Q: What does r2SCAN meta-GGA give for a PtNiAl$_2$(110) slab (Fm$\bar{3}$m) (10.5 Å thick)?
A: The near-Fermi-level density of states (DOS, window half-width ≈ 0.2 eV) is 0.434 states/eV per atom.

Q: What does r2SCAN meta-GGA give for the (110) surface of V3Ir (Fm-3m) (4.2 Å film)?
A: The near-Fermi-level density of states (DOS, window half-width ≈ 0.2 eV) is 1.012 states/eV per atom.

Q: What does DFT (PBEsol) give for the neutral C vacancy (Vac$_{\mathrm{C}}$) (site 1 of 2) in V$_5$Al$_2$C$_3$ (R$\bar{3}$m) (40-site supercell, all Δμ = 0 relative to the elemental phases)?
A: The defect formation enthalpy ΔH$_f$ is 2.6 eV.

Q: What does r2SCAN meta-GGA give for Rh substituting for Nb in A15 Nb3Al (Pm-3n) (1 in 24)?
A: The substitution energy E$_{sub}$ is -1.3 eV.

Task: estimate the r2SCAN meta-GGA result for the neutral O vacancy (V$_{\mathrm{O}}$) in BaScIrO$_6$ (P312) (simulation box of 27 atoms).
Answer: near-Fermi-level density of states (DOS, window half-width ≈ 0.4 eV) 0.231 states/eV per atom, spin polarization around the Fermi energy 29.98 %, total magnetic moment per cell 7.979 μB and largest single-site spin moment (m$_{max}$) 1.350 μB

Task: estimate the optB86b-vdW result for a Sn atom occupying a Si lattice site (Sn$_{\mathrm{Si}}$) in CaCo$_2$SiGe (I4mm) (1 of 5 replaced) (remark: doubtful: it includes the strain energy of another functional's geometry).
Answer: substitution energy E$_{sub}$ 1.3 eV

Task: estimate the SCAN+rVV10 result for K$_4$Pd$_2$Te$_3$Se (Cm).
Answer: electron effective mass 0.53 m0

Task: estimate the DFT-LDA result for Ti$_2$MoAl$_5$ (P4/mmm).
Answer: near-Fermi-level density of states (DOS, window half-width ≈ 0.4 eV) 0.744 states/eV per atom